| Formula | Symmetry | System | Theory | Result | experiment |
|---|---|---|---|---|---|
| Ge$_{2}$SSe$_{3}$ | P$\bar{3}$m1, no. 164 | - | HSE | calculated direct band gap 0.641 eV | - |
| Zn$_{5}$CdS$_{2}$Se$_{4}$ | P1, no. 1 | - | TASK | calculated direct band gap 2.905 eV | - |
| AlB$_{2}$N$_{3}$ | Cmc2$_{1}$, no. 36 | P = 8 GPa | MN12-SX | calculated direct band gap 6.301 eV | - |
| spinel cadmium aluminum oxide | Fd$\bar{3}$m, no. 227 | [110]–[001] shear strain: +3% | GW (G0W0@HSE06) | calculated direct band gap 5.194 eV | - |
| CaTeF6 | Fm-3m | - | GGA-PBEsol | calculated direct band gap 4.437 eV | - |
| MgLu$_{2}$GeO$_{6}$ | R3, no. 146 | -1.2% (0001) biaxial strain | GGA-PBEsol | calculated direct band gap 4.316 eV | - |
| Na$_{3}$WO$_{3}$F$_{3}$ | R3, no. 146 | uniaxial strain ∥ [0001]: +2.4%, transverse dimensions constant | DD-PBE0 | calculated direct band gap 8.761 eV | - |
| CdAt$_{2}$ | P4$_{2}$/nmc, no. 137 | - | HSE06+D3 | calculated direct band gap 2.144 eV | - |
| Hf$_{2}$CN$_{4}$ | P$\bar{3}$m1, no. 164 | - | GW (G0W0@r2SCAN) | calculated direct band gap 3.871 eV | - |
| Tl$_{2}$FBr | R$\bar{3}$m, no. 166 | fixed Cs$_{2}$FBr cell | GGA-PBEsol | calculated direct band gap 2.505 eV | - |
| RaS2 | C2/c | +0.8% biaxial strain in the (001) plane | HSE | calculated direct band gap 2.903 eV; strain-induced change in total energy 0.604 meV/atom; mean in-plane stress (negative in compression) 0.382 GPa | - |
| Lu2Al2GaN5 | R-3m | -2.4% uniaxial strain along [1-100] | GGA-PBEsol | calculated direct band gap 1.688 eV | - |
| NaScPoTe | R$\bar{3}$m, no. 166 | - | r²SCAN | calculated direct band gap 1.321 eV | - |
| RbCa$_{3}$ZnPAs$_{2}$ | Pmm2, no. 25 | - | r2SCANh | calculated direct band gap 0.925 eV | - |
| K$_{3}$SeO$_{4}$H | P$\bar{4}$3m, no. 215 | - | HSE | calculated direct band gap 4.839 eV | - |
| InAl$_{2}$PAs$_{2}$ | Imm2, no. 44 | P = 0.5 GPa | DSH | calculated direct band gap 2.471 eV | - |
| Tl2CdZnF6 | P4/mmm | at 8 GPa | HSE | calculated direct band gap 5.161 eV | - |
| Pb$_{2}$HfOS$_{3}$ | Immm, no. 71 | - | HSE | calculated direct band gap 1.878 eV | - |
| NaSbTi$_{2}$O$_{6}$ | C2/m, no. 12 | - | DD-PBE0 | calculated direct band gap 3.582 eV | - |
| CaBiSe3 | C2/m | - | DD-PBE0+SOC | calculated direct band gap 1.217 eV | - |
| Ga3AlP2Sb2 | Cmm2 | +3% uniaxial strain along [001] | MGGAC | calculated direct band gap 1.164 eV | - |
| InGaAl2O6 | R-3 | -1% [0001] uniaxial strain | HSE | calculated direct band gap 5.254 eV | - |
| stannic oxide | Cc, no. 9 | - | HSE | calculated direct band gap 4.071 eV | SnO2 (P42/mnm): band gap 3.6 eV (n-type) |
| Rb$_{2}$CaCl$_{2}$I$_{2}$ | I4/mmm, no. 139 | (001) in-plane biaxial strain of +2%, no out-of-plane cell relaxation | HSE | calculated direct band gap 5.079 eV | - |